{"formula": "Zr4Ir4Si3Ge", "sg": "Pm", "xc": "r2SCAN", "electronic density of states near the Fermi level (within about 0.4 eV) [states/eV per atom]": 0.508}
{"formula": "TiMo2Si3C6", "sg": "P3m1", "xc": "SCAN+rVV10", "electronic density of states near the Fermi level (within about 0.4 eV) [states/eV per atom]": 0.305}
{"formula": "CaIrRhO6", "sg": "P-31m", "xc": "PBEsol", "electronic density of states near the Fermi level (within about 0.4 eV) [states/eV per atom]": 0.744, "spin polarization P close to the Fermi level [%]": 6.95, "largest atomic spin magnetic moment [μ_B]": 0.614}
{"formula": "HfTaNb2Ni4Si8", "sg": "I4mm", "case": "ferromagnetic (110) planes stacked antiferromagnetically", "xc": "HSE06", "electronic density of states near the Fermi level (within about 0.4 eV) [states/eV per atom]": 0.327, "largest atomic spin magnetic moment [μ_B]": 0.098}
{"formula": "Zr2CrHf2Mn", "sg": "Cmcm", "xc": "HISS", "remark": "doubtful: it relaxed to a cell whose proportions differ from the given one's by over 8%", "electronic density of states near the Fermi level (within about 0.4 eV) [states/eV per atom]": 0.641}
{"formula": "VPd5Te", "sg": "P4/mmm", "case": "under uniaxial strain of +1.5% in the [001] direction", "xc": "OFR2", "electronic density of states near the Fermi level (within about 0.4 eV) [states/eV per atom]": 0.794, "largest atomic spin magnetic moment [μ_B]": 1.660}
{"formula": "Ru4CoIr7", "sg": "C2", "xc": "PBEsol", "electronic density of states near the Fermi level (within about 0.4 eV) [states/eV per atom]": 0.972}
{"formula": "La3FeAl2O9", "sg": "Cmmm", "case": "+0.8% uniaxial strain along [010]", "xc": "PBEsol", "electronic density of states near the Fermi level (within about 0.4 eV) [states/eV per atom]": 0.209, "spin polarization P close to the Fermi level [%]": -77.36, "largest atomic spin magnetic moment [μ_B]": 1.052}